First-principles data

## ordered Ta0.5Nb0.5C (No. 123)
MACE-MPA-0 (machine-learned potential) results
compression modulus: 362 GPa

## TiMoN (No. 109)
r2SCAN meta-GGA results
compression modulus: 227 GPa